According to r2SCAN, the (1 1 0) Ga2SrB2O7 surface in No. 63 (remark: with the H2O and NH3 split) has an adsorption energy of H2O on a metal or metalloid ion less that of NH3 of -0.50 eV. At the r2SCAN+U level, the (0 1 0) Sn2Fe3Ni3Li4O16 surface in No. 8 (remark: with the H2O and NH3 split) shows an adsorption energy of H2O on a metal or metalloid ion less that of NH3 of -0.40 eV.